We ran r²SCAN on a Ga atom (bonded to 4 O at 1.83 to 1.89 Å) in amorphous Ga-Zn-O with Ga:Zn = 5:1 (defect-free, quenched sample 4) (remark: such values missed their lab check; a learned potential made the glass) and found that its quadrupole coupling C_Q of ⁷¹Ga is 18.2 MHz and its field-gradient asymmetry η is 0.72.
We ran r²SCAN on a Ga atom (bonded to 4 O; 3.59 Å from the defect) at an O vacancy holding one H (charge +1; as H on metal; the missing O was bonded to 2 In, 1 Ga and 1 Zn; nearest metals Ga at 2.1 Å, In at 2.2 Å, Zn at 2.3 Å, In at 2.9 Å and Ga at 3.5 Å) in amorphous 2:3:1 indium-gallium-zinc oxide (remark: such values missed their lab check; a learned potential made the glass) and found that its quadrupole coupling C_Q of ⁷¹Ga is -15.5 MHz and its field-gradient asymmetry η is 0.13.
When a Ga atom (bonded to 5 O; to 6 O without the defect; 3.88 Å from the defect) at an O vacancy (charge +2; the missing O was bonded to 2 In and 1 Ga; nearest metals In at 1.6 Å, Ga at 2.6 Å, In at 2.6 Å, Ga at 3.1 Å and Ga at 3.6 Å) in amorphous In-Ga-O with In:Ga = 1:2 is calculated with r²SCAN (remark: such values missed their lab check; a learned potential made the glass; includes a lasting rearrangement of the glass), the quadrupole coupling C_Q of ⁷¹Ga is 10.0 MHz and the field-gradient asymmetry η is 0.85.
When a Ga atom (bonded to 4 O; 3.44 Å from the defect) at an O vacancy with one H 2.6 Å away (charge -1; as H on metal; the missing O was bonded to 2 In and 1 Ga; the metals nearest to the vacant site are In at 1.4 Å, In at 1.9 Å, Ga at 2.2 Å, In at 3.4 Å and In at 3.4 Å) in amorphous In-Ga-O with In:Ga = 2:1 is calculated with r²SCAN (remark: such values missed their lab check; a learned potential made the glass; metals trap two of the electrons, and in HSE06 such forms are almost never as stable as charge +1), the quadrupole coupling C_Q of ⁷¹Ga is -13.9 MHz and the field-gradient asymmetry η is 0.65.
We ran HSE06 on r²SCAN geometries on a Ga atom (bonded to 4 O at 1.83 to 1.95 Å) (the 2nd highest in coupling of 3 such) in amorphous In-Ga-Zn oxide (In:Ga:Zn = 1:4:1) (defect-free, quenched sample 7) (remark: such values missed their lab check; a learned potential made the glass) and found that its quadrupole coupling C_Q of ⁷¹Ga is 20.0 MHz.
When a Ga atom (bonded to 4 O; 3.71 Å from the defect) at an O vacancy holding one H (charge -1; as H on metal; the missing O was bonded to 3 Ga; nearest metals Ga at 1.7 Å, Ga at 1.9 Å, Ga at 2.1 Å, Ga at 3.1 Å and Ga at 3.3 Å) in amorphous Ga2O3 is calculated with HSE06 on r²SCAN geometries (remark: such values missed their lab check; a learned potential made the glass; metals trap two of the electrons; includes a lasting rearrangement of the glass), the quadrupole coupling C_Q of ⁷¹Ga is -15.8 MHz.
We ran HSE06 on r²SCAN geometries on a Ga atom (bonded to 4 O; 3.86 Å from the defect) at an O vacancy holding one H (charge +1; as H on metal; the missing O was bonded to 3 Ga; nearest metals Ga at 1.5 Å, Ga at 1.9 Å, Ga at 3.4 Å, Ga at 3.6 Å and Ga at 3.6 Å) in amorphous In-Ga-O with In:Ga = 1:5 (remark: such values missed their lab check; a learned potential made the glass; includes a lasting rearrangement of the glass) and found that its quadrupole coupling C_Q of ⁷¹Ga is 23.4 MHz.
We ran HSE06 on r²SCAN geometries on a Ga atom (bonded to 4 O; 3.77 Å from the defect) at an O vacancy (charge 0; the missing O was bonded to 1 Ga and 2 Zn; nearest metals Zn at 1.3 Å, Ga at 1.6 Å, Zn at 1.7 Å, Zn at 3.4 Å and Ga at 3.5 Å) in amorphous Ga-Zn-O with Ga:Zn = 1:2 (remark: such values missed their lab check; a learned potential made the glass; the sign means little, as η is near 1) and found that its quadrupole coupling C_Q of ⁷¹Ga is 10.7 MHz.
When a Ga atom (bonded to 4 O; 4.00 Å from the defect) at an O vacancy holding two H (charge 0; as two H on metals; the missing O was bonded to 2 Ga and 2 Zn; nearest metals Ga at 2.2 Å, Ga at 2.4 Å, Zn at 2.5 Å, Zn at 2.6 Å and Ga at 3.6 Å) in amorphous Ga-Zn-O with Ga:Zn = 2:1 is calculated with r²SCAN (remark: such values missed their lab check; a learned potential made the glass; the sign means little, as η is near 1), the quadrupole coupling C_Q of ⁷¹Ga is 11.5 MHz and the field-gradient asymmetry η is 0.97.
When a Ga atom (neighbours O at 1.81, 1.83, 1.85 and 1.87 Å; nearest metal Zn at 3.17 Å; 2.56 Å from the defect) at interstitial H (charge +1; as a hydroxyl; nearest metals Ga at 2.4 Å, Zn at 2.5 Å, Ga at 2.6 Å, Zn at 3.1 Å and Zn at 3.1 Å) in amorphous Ga-Zn-O with Ga:Zn = 1:1 is calculated with r²SCAN (remark: such values missed their lab check; a learned potential made the glass; includes a lasting rearrangement of the glass), the quadrupole coupling C_Q of ⁷¹Ga is -13.4 MHz and the field-gradient asymmetry η is 0.73.
We ran HSE06 on r²SCAN geometries on a Ga atom (bonded to 4 O at 1.83 to 1.90 Å) in amorphous In-Ga oxide (In:Ga = 1:1) (defect-free, quenched sample 8) (remark: such values missed their lab check; a learned potential made the glass; the sign means little, as η is near 1) and found that its quadrupole coupling C_Q of ⁷¹Ga is -10.1 MHz.